Simulation summary

| crystal | symmetry | case | method | remark | result |
|---|---|---|---|---|---|
| amorphous SiO2 surface with 4.1 OH groups per nm² | - | band of the C-C stretch of CH3 bonded to C (mixed with the N-C stretch of CH2 bonded to C and N; the lower in wavenumber of 2 such; one mode per cell) at the reacting site after the step (O)2Hf(NEtMe)2* + H2O → (O)2Hf(NEtMe)(OH)* + HNEtMe (earlier: Hf(NEtMe)4 binds at O-H and loses NEtMe as HNEtMe, then the grafted group loses NEtMe as HNEtMe to another O-H), 1.5 nm² surface cell | rev-vdW-DF2 | one small patch, and a learned potential made the glass; the product may have lower forms | mean length of the stretching bonds 1.529 Å |
| pristine Ru(0001) | - | loss peak (mostly the umbrella of CH3 bonded to Si) in the infrared difference spectrum (after less before, reacting groups only, field normal to the surface, 20 cm-1 line width) of the step Cl* + SiMe3* → SiMe3Cl (earlier: SiMe3Cl dissociates at its bond to Cl), 1.0 nm² surface cell | r2SCAN+rVV10 | such values missed their lab check in r2SCAN+rVV10; the product may have lower forms | harmonic wavenumber 1238 cm-1 |
| BN | F-43m | interstitial Mg, neutral | r2SCAN + T-matrix and Boltzmann transport | this method missed its lab check | threshold defect concentration (lowering the lattice thermal conductivity at 300 K by 10%) 2.3e+18 cm⁻³; threshold defect concentration (lowering the lattice thermal conductivity at 300 K by 50%) 3.1e+19 cm⁻³ |
| tetragonal (P42/nmc) HfO2 with Ba on 6.25% of the cation sites and W on 6.25% of the cation sites | - | stress-free, one quasi-random Hf28Ba2W2O64 cell | r²SCAN | not checked against measurements; the tetragonal cell is distorted, and is tetragonal only on average | mean optical permittivity 4.76 |
| CoTi | Pm-3m | C migration by the interstitial mechanism, at the highest saddle for diffusion in three dimensions, C next to 3 Co and 4 Ti, host Co displaced off the lattice sites | r²SCAN | run without spin, though r2SCAN and PBEsol would make the crystal ferromagnetic | Bader charge of C -1.56 e; Bader volume of C 10.7 Å³ |
| Ni on the Al site at the coincidence interface between RuAl(110) and Si-terminated 3C-SiC(111) | - | lowest-energy site, one solute atom per 1.64 nm², 13:20 surface unit cell match, twist angle 16.1°, SiC strain 0.8% and -1.3% | r²SCAN | an idealized interface, with no sites tried inside the SiC | shortest Ni-Si distance from the solute 2.27 Å; shortest Ni-Ru distance from the solute 2.48 Å; shortest Ni-Al distance from the solute 2.89 Å; Bader charge of the Ni solute -0.29 e; Hirshfeld magnetic moment of the Ni solute 0.01 μB; Voronoi volume of the Ni solute 13.1 Å³ |
| the aqueous oxidation of the Si-Ge bond of Si(GeH3)(OH)2-GeH3 (a cluster model of SiGe) by HO2⁻ | - | 2 further explicit waters, etchant at 1 mol/L, multistep oxidation | LC-ωPBE-D3(BJ)/SMD//B3LYP-D4 | this method missed its lab check; the change with temperature is unreliable; rough, as its top isn't a saddle; ωB97M-V's barriers for Ge and SiGe are far above those from measured etch rates | log10 of the Eyring rate per bond in s⁻¹ (80 °C, 1 mol/L of etchant) 5.2 |
| substitutional silicon impurity at the Σ5 (210)[001] symmetric tilt grain boundary in face-centered cubic copper | - | uniaxial tensile strain along the GB normal at 0 K with fixed transverse dimensions, one silicon atom per 0.14 nm² of GB, bicrystal of 30 sites, 3.6 Å wide at its narrowest, 12 Å between GBs, strain measured from the undoped bicrystal's length | r²SCAN | - | distance between the Cu-Cu neighbours that the load stretches most (at 0% strain) 2.77 Å; radius of the largest void, to the nearest nucleus (at 0% strain) 2.0 Å |